Computed values

α-phase Al2O3(0001) surface after hydroxylation, with an areal density of bridging OH of 15.3 nm⁻², reaction O-H* + Mn(iPr-amd)2 → O-Mn(iPr-amd)* + HiPr-amd (first ligand exchange; iPr-amd = N,N'-diisopropylacetamidinato), surface supercell of 1.37 nm² by RPBE//r²SCAN+rVV10 (remark: r2SCAN+rVV10 missed its lab check on barriers) → overall barrier (largest rise from any state to a later one, desorption included) 2.49 eV